DFT results

Task: estimate the r2SCAN result for CaAg$_{10}$In$_{2}$ (Fmmm, no. 69).
Answer: Ca 3d projected DOS at the Fermi level (states/eV per Ca atom) 0.33, Ag 4d projected DOS at the Fermi level (states/eV per Ag atom) 0.039, In 5s projected DOS at the Fermi level (states/eV per In atom) 0.082 and In 5p projected DOS at the Fermi level (states/eV per In atom) 0.45

Q: What does r2SCAN give for Sc$_{4}$PdAl$_{3}$ (P4/mmm, no. 123)?
A: The modulus of rigidity (G) is 44.2 GPa, the E is 114 GPa, the Poisson's ratio is 0.29, the D$_{calc}$ is 4.04 g/cm³, the inverse volume compressibility is 89.8 GPa and the universal anisotropy index A^U is 2.7.